{"formula": "YMgRh", "sg": "Pnma", "xc": "r²SCAN", "elastic tensor component C11 [GPa]": 131, "elastic tensor component C12 [GPa]": 73.6, "elastic tensor component C13 [GPa]": 54.3, "elastic tensor component C22 [GPa]": 115, "elastic tensor component C23 [GPa]": 76.4, "elastic tensor component C33 [GPa]": 124}